{"formula": "surface reaction CCCH2CH(O)O(ads) + O(ads) → CCCHCH(O)O(ads) + OH(ads) on W(110)", "xc": "RPBE//rev-vdW-DF2", "remark": "not checked against measurements", "ΔE of reaction with adsorbates at infinite separation [eV]": 1.60}
{"formula": "amorphous SiO2 with 4.1 OH/nm²", "case": "reaction OH* + phenol → OPh* + H2O, at a gas pressure of 10 Pa, in a 1.45 nm² simulation cell", "xc": "transition-state theory on HSE06-D3(BJ)//r2SCAN+rVV10", "remark": "r2SCAN+rVV10 missed its lab check on sticking probabilities; one patch of a glass that a learned potential made; the adsorbed and transition states count from slightly different forms of the surface; the slab has a lower form", "base-10 logarithm of the per-site net rate in s⁻¹ at 150 °C, assuming no competing reactions": -4.8, "base-10 logarithm of the per-site net rate in s⁻¹ at 250 °C, assuming no competing reactions": -3.8, "base-10 logarithm of the per-site net rate in s⁻¹ at 350 °C, assuming no competing reactions": -3.3, "base-10 logarithm of the per-site net rate in s⁻¹ at 450 °C, assuming no competing reactions": -2.9}
{"formula": "Sc-doped wurtzite GaN with Sc on 25% of cation sites", "case": "(0001) growth plane, +3% biaxial strain, disorder represented by a single quasi-random Ga36Sc12N48 supercell", "xc": "r2SCAN+rVV10", "cell volume normalized per cation site [Å³]": 24.74, "c/a": 1.500, "mean wurtzite internal parameter u": 0.3964, "(σ_xx + σ_yy)/2 with z along the plane normal, tensile positive [GPa]": 9.1}
{"formula": "dissociative electron capture by gaseous La(NH2)3 to form the La(NH2)2⁻ anion and neutral NH2", "xc": "r2SCAN-D4//ωB97X-D3(BJ)", "remark": "not checked against measurements", "E_th (thermochemical, 0 K) [eV]": 3.38}